DFT-r2SCAN gives ordered Sr$_{0.5}$Ca$_{0.5}$Ga$_{2}$O$_{4}$ in Imm2, #44 a clamped-ion dielectric permittivity ε(∞) of 3.28, a lowest zone-center optical phonon frequency of 65 cm⁻¹, a highest Γ-point phonon frequency including LO–TO splitting of 816 cm⁻¹ and an average frequency ω$_{avg}$ of the polar lattice vibrations of 100 cm⁻¹.
r²SCAN+U predicts that Li5Ni3Ti2O10 in P-1 (remark: without scattering by spins) has an a-axis lattice thermal conductivity κ$_{lat}$ at 300 K (r2SCAN+U, phonon BTE) of 6.18 W m⁻¹ K⁻¹, a r2SCAN+U phonon thermal conductivity in the b direction at 300 K from the Boltzmann transport equation of 5.36 W m⁻¹ K⁻¹, a c-axis lattice thermal conductivity at 300 K from the Boltzmann transport equation with r2SCAN+U of 5.48 W m⁻¹ K⁻¹, a lattice thermal conductivity along the most conductive direction at 300 K (BTE, r2SCAN+U) of 6.33 W m⁻¹ K⁻¹ and an average lattice thermal conductivity of the isotopically pure crystal at 300 K (BTE, r2SCAN+U) of 5.80 W m⁻¹ K⁻¹.
AMSET without the carriers' screening of phonons (r²SCAN's bands fitted to HSE06's, with spin-orbit coupling) predicts that ordered Mg$_{0.5}$Cd$_{0.5}$GeP$_{2}$ in I$\bar{4}$, #82 has a POP share of the total electron scattering rate at 600 K (pure crystal) of 93 %, an n-type power factor anisotropy at 600 K (AMSET, best-axis peak over worst-axis value at the same doping) of 1.1, a (S²σ)_max along the best-performing axis (n-type, T = 600 K, AMSET) of 53.0 μW/(cm K²), an AMSET n-type conductivity at 600 K for n = 10¹⁹ cm⁻³ of 119 S/cm and an AMSET-calculated mobility at 600 K for an electron concentration of 10¹⁹ cm⁻³ of 74 cm² V⁻¹ s⁻¹.
DFT-HSE06 predicts that Tb$_{2}$C$_{2}$Te in C2/c, #15 has a formation enthalpy of -0.85 eV/atom.
DFT-PBEsol predicts that Rh$_{3}$Sc$_{2}$Ge$_{5}$ in C2/c, #15 has a pressure coefficient dν/dP of the highest optical mode at Γ of 4.16 cm⁻¹ per GPa, a −∂ln ω/∂ln V of the highest-frequency phonon at Γ of 1.77, a Raman pressure coefficient ∂ω/∂p (highest-frequency Raman line) of 4.30 cm⁻¹ per GPa, a smallest zone-centre mode Grüneisen parameter γ$_{i}$ (ω > 50 cm⁻¹) of -0.81, a bulk modulus B under hydrostatic conditions of 139 GPa and a frequency of the highest optical mode at q = 0 neglecting LO–TO splitting of 328 cm⁻¹.
anisotropic Eliashberg theory in r²SCAN predicts that Tl$_{4}$Ho$_{3}$ in R$\bar{3}$, #148 has an anisotropic Migdal–Eliashberg critical temperature T$_{c}$ calculated with r²SCAN of 2.9 K.
DFT-r2SCAN gives GaSiO$_{3}$ in P$\bar{3}$1m, #162 a first-step gravimetric water uptake from ice, relative to the starting solid of 12.4 %.
AMSET without the carriers' screening of phonons (r²SCAN's bands fitted to HSE06's, with spin-orbit coupling) predicts that SrGeOSe$_{2}$ in P2$_{1}$2$_{1}$2$_{1}$, #19 has a POP share of the total electron scattering rate at 900 K (pure crystal) of 99 %, an n-type power factor anisotropy at 900 K (AMSET, best-axis peak over worst-axis value at the same doping) of 18.4, a (S²σ)_max along the best-performing axis (n-type, T = 900 K, AMSET) of 1.8 μW/(cm K²), an AMSET n-type conductivity at 900 K for n = 10¹⁹ cm⁻³ of 9 S/cm and an AMSET-calculated mobility at 900 K for an electron concentration of 10¹⁹ cm⁻³ of 5 cm² V⁻¹ s⁻¹.
DFT-r2SCAN gives Mn3Fe in Pmmm a volume per atom of 13.2 Å^3/atom.
DFT-HSE06 predicts that Ti$_{2}$Al$_{2}$BaO$_{8}$ in P$\bar{3}$, #147 has a volume per atom of 16.4 Å^3/atom.
DFT-HSE06 predicts that LiK$_{3}$P$_{2}$O$_{7}$ in C222$_{1}$, #20 has a computed smallest direct gap of 7.03 eV.
r²SCAN+U predicts that CuFe$_{2}$P$_{3}$O$_{12}$ in P$\bar{1}$, #2 has a bulk elastic modulus of 117 GPa.
DFT-r2SCAN predicts that Ir$_{3}$Pu$_{4}$Li in I4/mcm, #140 has a volume per atom of 20.5 Å^3/atom.
DFT-r2SCAN predicts that W$_{2}$YNaO$_{8}$ in I$\bar{4}$, #82 has a formation enthalpy of -2.74 eV/atom.
r²SCAN+rVV10 predicts that Al$_{2}$SiTe in Pna2$_{1}$, #33 (temperature: 300) has a lattice contribution to the thermal conductivity at 300 K, maximized over direction (Boltzmann equation, r2SCAN functional) of 12.80 W m⁻¹ K⁻¹, an isotopically pure average lattice thermal conductivity at 300 K (r2SCAN, BTE) of 12.59 W m⁻¹ K⁻¹, a r2SCAN BTE 4ph share of heat-carrying phonon scattering at T = 300 K of 7.0 %, a phonon mean-free-path at a normalised accumulated thermal conductivity of 0.5 at 300 K (Peierls–Boltzmann equation, r²SCAN) of 186.6 nm, a κ$_{lat}$ along the a axis at 300 K from the phonon Boltzmann equation in r2SCAN of 12.20 W m⁻¹ K⁻¹ and a lattice thermal cond. κ$_{latt}$ ∥ b (T = 300 K, r2SCAN, Boltzmann eq.) of 12.80 W m⁻¹ K⁻¹.
DFT-r2SCAN gives Ta$_{4}$Sr$_{3}$O$_{12}$ in Im$\bar{3}$, #204 a formation enthalpy of -3.23 eV/atom.
r²SCAN+rVV10 gives GaSI in Pca2$_{1}$, #29 a bulk elastic modulus of 17 GPa.
HSE06 with spin-orbit coupling where it matters, averaged at 300 K, over all directions gives Sr3GeO in Pnma a direction-averaged hole mass from HSE06 of 0.30 m_0.
DFT-r2SCAN gives AlW$_{3}$V$_{4}$ in Im$\bar{3}$m, #229 a calculated density of 11.32 g/cm³, a crystal binding energy relative to isolated atoms of 5.93 eV/atom and a density of states at the Fermi level of 0.35 per eV per atom.
DFT-r2SCAN predicts that the (10$\bar{1}$0) facet of Ce$_{2}$SrN$_{3}$ in P6$_{3}$/mmc, #194 has a WF of 2.33 eV.
DFT-HSE06 gives Ba$_{5}$Sb$_{2}$O$_{2}$ in Ima2, #46 a computed smallest direct gap of 1.68 eV.
DFT-HSE06 predicts that ordered AgGa$_{0.5}$Al$_{0.5}$Te$_{2}$ in I$\bar{4}$, #82 has a computed smallest direct gap of 1.61 eV, a calculated density of 5.54 g/cm³ and an energy relative to the most stable decomposition products of 1 meV/atom.
Boltzmann equation in the hybrid HSE06 predicts that Fe$_{3}$Si$_{2}$O$_{8}$ in P2$_{1}$/c, #14 (temperature: 300) (remark: without scattering by spins) has a mean phonon thermal conductivity at 300 K from Boltzmann transport with the HSE06 hybrid functional of 6.08 W m⁻¹ K⁻¹, a LTC in the most thermally resistive direction at 300 K from the phonon Boltzmann equation at the HSE06 level of 4.91 W m⁻¹ K⁻¹ and a max-to-min anisotropy ratio of the phonon thermal conductivity at 300 K from HSE06 BTE calculations of 1.37.
DFT-HSE06 gives CrLiRbO$_{4}$ in P31c, #159 a computed band gap E$_{g}$ of 4.43 eV.
DFT-r2SCAN predicts that RbCaAg2Te4 in I4mm has a volume per atom of 30.4 Å^3/atom.
r²SCAN, harmonic gives spinel zinc indate in Fd$\bar{3}$m, #227 a single-axis r.m.s. atomic displacement √⟨u²⟩ of In at T = 298 K (r2SCAN meta-GGA) of 0.0678 Å.
DFT-r2SCAN predicts that the (150) facet of Ga$_{3}$Cu$_{5}$Sc$_{2}$ in Cmc2$_{1}$, #36 has a WF of 4.06 eV.
AMSET (on r²SCAN's bands) predicts that MgAg$_{2}$GeTe$_{4}$ in I$\bar{4}$, #82 (wavelength: 780, thickness: 2000, diameter: 20, bias: 3, gap: HSE06, bands: semilocal) has a μ$_{e}$ in the photodiode of 284.5 cm² V⁻¹ s⁻¹ and a μ$_{h}$ (photodiode) of 127.8 cm² V⁻¹ s⁻¹.
AMSET without the carriers' screening of phonons (r²SCAN's bands fitted to HSE06's, with spin-orbit coupling) gives ordered Mg$_{0.5}$Zn$_{0.5}$S in P$\bar{4}$m2, #115 a POP share of the total electron scattering rate at 900 K (pure crystal) of 96 %, an n-type power factor anisotropy at 900 K (AMSET, best-axis peak over worst-axis value at the same doping) of 1.0, a (S²σ)_max along the best-performing axis (n-type, T = 900 K, AMSET) of 3.9 μW/(cm K²), an AMSET n-type conductivity at 900 K for n = 10¹⁹ cm⁻³ of 43 S/cm and an AMSET-calculated mobility at 900 K for an electron concentration of 10¹⁹ cm⁻³ of 27 cm² V⁻¹ s⁻¹.
DFT-r2SCAN predicts that Rb$_{6}$Si$_{10}$O$_{23}$ in Amm2, #38 has a calculated density of 3.14 g/cm³, an energy relative to the most stable decomposition products of 0 meV/atom and a crystal binding energy relative to isolated atoms of 5.82 eV/atom.
DFT-r2SCAN gives Ir$_{5}$Co$_{3}$ in C2/c, #15 a formation enthalpy of 0.04 eV/atom.
DFT-HSE06 predicts that W$_{2}$ScCsO$_{8}$ in P$\bar{3}$m1, #164 has a computed smallest direct gap of 5.85 eV.